bare Mo(110) slab, surface Mo atom (bonded to 10 Mo, and to O of the adsorbate; level with the adsorbate-free surface's top heavy atom; one of 2 alike) beside reacted SOCl2 (split into S (on Mo), O (on Mo) and 2 × Cl (on Mo)), adsorbate coverage of 0.89 per nm² by r2SCAN ΔSCF on r2SCAN+rVV10 geometries (remark: other products may be lower) => E_B(Mo 3d5/2) (E_F = 0, calibrated to one experimental line) 227.87 eV, Mo 3d5/2 core-level shift with respect to the substrate line -0.03 eV, initial-state contribution to the Mo 3d5/2 core-level shift relative to the substrate peak 0.05 eV, relaxation contribution to the Mo 3d5/2 chemical shift with respect to the substrate peak -0.08 eV